r2SCAN meta-GGA predicts that InMgSb in R3m, rhombohedral has a ρ of 5.227 g/cm^3, an average nearest-neighbour interatomic distance of 2.970 Å, a lattice constant a of 4.448 Å, a unit-cell parameter c of 29.03 Å and an average distance from the Mg site to its 6 nearest neighbors of 3.040 Å.
HSE06+D3 predicts that Cu2TeI6 in R-3, rhombohedral has a ρ of 5.030 g/cm^3, an average nearest-neighbour interatomic distance of 2.579 Å, a lattice constant a of 7.350 Å, a unit-cell parameter c of 21.51 Å and an average distance from the Cu site to its 6 nearest neighbors of 3.285 Å.
r2SCAN meta-GGA predicts that Nb4ZnSnC2 in P-6m2, hexagonal has a ρ of 7.922 g/cm^3, an average nearest-neighbour interatomic distance of 2.367 Å, a lattice constant a of 3.193 Å, a unit-cell parameter c of 13.76 Å and an average distance from the Nb site to its 3 nearest neighbors of 2.188 Å.
r2SCAN+rVV10 gives ZrTeSe in P-3m1, trigonal a ρ of 5.813 g/cm^3, an average nearest-neighbour interatomic distance of 2.782 Å, a lattice constant a of 3.887 Å, a unit-cell parameter c of 26.00 Å and an average distance from the Zr site to its 6 nearest neighbors of 2.801 Å.
r2SCAN meta-GGA gives In7N2P5 in I-4m2 a ρ of 5.220 g/cm^3, an average nearest-neighbour interatomic distance of 2.412 Å, a lattice constant a of 4.012 Å, a unit-cell parameter c of 39.01 Å and an average distance from the In site to its 4 nearest neighbors of 2.449 Å.
HSE06 hybrid DFT predicts that Mg3HgSSe3 in Pm, monoclinic has a ρ of 4.314 g/cm^3, an average nearest-neighbour interatomic distance of 2.528 Å, a lattice constant a of 6.829 Å, a length of lattice vector b of 4.213 Å, a unit-cell parameter c of 7.258 Å and a β (conventional cell) of 90.01 degrees.
HSE06 hybrid DFT predicts that cubic perovskite CsZnF3 has a ρ of 5.544 g/cm^3, an average nearest-neighbour interatomic distance of 2.298 Å, a lattice constant a of 4.244 Å and an average distance from the Zn site to its 4 nearest neighbors of 2.122 Å.
r2SCAN meta-GGA gives Ba2Pt4CuGe3 in P-4m2, tetragonal a ρ of 10.79 g/cm^3, an average nearest-neighbour interatomic distance of 2.725 Å, a lattice constant a of 4.464 Å, a unit-cell parameter c of 10.32 Å and an average distance from the Pt site to its first coordination shell of 2.574 Å.